Calculated properties

At the HSE06 hybrid DFT level, a neutral Mn interstitial in H4MnO2Br2 (C2/m) (36-atom cell) (remark: not the ground state) shows a computed widest gap in the density of states around EF of 3.936 eV, a computed E_LUMO − E_HOMO of 3.936 eV, a total spin magnetic moment of the cell of 25 Bohr magnetons and a largest atomic spin magnetic moment of 4.572 Bohr magnetons.

According to MGGAC, Hg replacing In (site 1 of 2) in tetragonal MgIn2Se4 (I-4) (1-in-10 replacement) has a computed widest gap in the density of states around EF of 2.333 eV and a computed E_LUMO − E_HOMO of 0.000 eV.